Simulation summary

compound, system, functional, remark, result
AlMe3 adsorbed on α-quartz SiO2(0001) with 9.7 F per nm², 0.70 intact molecules per nm², r2SCAN+rVV10, "not checked against measurements; at best metastable, as a reacted form is lower in r2SCAN+rVV10", E_ad with ½ E(Al2Me6) as the gas-phase reference 0.10 eV
"AlCl3 adsorbed on hydroxylated monoclinic HfO2(-111), with 2.3 terminal OH, 2.3 bridging OH and 2.3 H2O per nm²", 0.76 intact molecules per nm², r2SCAN+rVV10, not checked against measurements; a bond of the surface opens, E_ads (vs. ½ Al2Cl6) -2.29 eV
AlCl3/GaN(0001) with NH2 and NH3 on the top-layer Ga atoms in a 3:1 ratio, 0.95 intact molecules per nm², ωB97M-V//r2SCAN+rVV10, not checked against measurements; the slab has an unscreened polarization field, E_ads (vs. ½ Al2Cl6) -1.19 eV
AlCl3 adsorbed on bare hexagonal La2O3(0001), "coverage 0.83 per nm², intact", r2SCAN+rVV10, not checked against measurements, E_ads (vs. ½ Al2Cl6) -2.87 eV
adsorbed AlCl3 on clean AlN(10-10), 1.08 intact molecules per nm², r2SCAN+rVV10, "not checked against measurements; at best metastable, as a reacted form is lower in r2SCAN+rVV10", E_ads (vs. ½ Al2Cl6) -3.56 eV
"AlMe2Cl adsorbed on hydroxylated α-Al2O3(1-102), with 4.1 terminal OH and 4.1 bridging OH per nm²", 0.82 intact molecules per nm², ωB97M-V//r2SCAN+rVV10, not checked against measurements, energy of adsorption from one-half of an isolated [(CH3)2AlCl]2 molecule -1.75 eV
one H2 molecule on free-standing monolayer h-BN with a triangular nine-atom hole (six B and three N) whose 9 rim atoms each carry one H, -, rev-vdW-DF2 on r2SCAN+rVV10 geometries, r2SCAN+rVV10 missed its lab check on the few such cases measured, E(physisorbed system) − E(clean surface) − E(free adsorbate) -0.082 eV
single argon atom on a pristine suspended single-layer 1H-WS2 membrane, -, HSE06-D3(BJ) on r2SCAN+rVV10 geometries, r2SCAN+rVV10 missed its lab check on the few such cases measured, E(physisorbed system) − E(clean surface) − E(free adsorbate) -0.127 eV
atomic H on the stepped Ru(10-15) surface, "1.0 H atoms/nm², most stable site", RPBE on rescaled rev-vdW-DF2 geometries, the same calculation in rev-vdW-DF2 missed its lab check on pure metals, reaction energy for 1/2 H2(g) → H(ads) (negative means exothermic) -0.53 eV
"AlMe3 adsorbed on fluorinated anatase TiO2(101), with 5.2 terminal F and 5.2 bridging F per nm²", 0.86 intact molecules per nm², RPBE-D3//r2SCAN+rVV10, "not checked against measurements; its spin isn't that in which it was relaxed; the gap nearly closes, so it's sensitive to the cell and method; at best metastable, as a reacted form is lower in r2SCAN+rVV10", E_ad with ½ E(Al2Me6) as the gas-phase reference -0.27 eV
"AlMe3 adsorbed on Si(111), with one Cl on each top Si atom", "coverage 0.87 per nm², intact", ωB97M-V//r2SCAN+rVV10, "not checked against measurements; at best metastable, as a reacted form is lower in r2SCAN+rVV10", E_ad with ½ E(Al2Me6) as the gas-phase reference 0.06 eV
AlCl3 adsorbed on graphite(0001), 0.77 intact molecules per nm², r2SCAN+rVV10, not checked against measurements, E_ads (vs. ½ Al2Cl6) 0.15 eV